* SiO₂(101) (α-cristobalite, single SiOH: 4.9 nm⁻²), C atom (in C9H23HfN2O; bonded to H, O and 2 C) of the adsorbed product of the step O-Hf(NEtMe)3* + iPrOH → O-Hf(NEtMe)2(OiPr)* + HNEtMe (earlier: Hf(NEtMe)4 binds at O-H and loses NEtMe as HNEtMe), adsorbed at an areal density of 0.61/nm²: PBEsol ΔSCF on r2SCAN+rVV10 geometries (remark: not checked against measurements; the product may have lower forms) core-level C 1s binding-energy shift (relative to C bonded to H, O and 2 C in gaseous iPrOH) -0.56 eV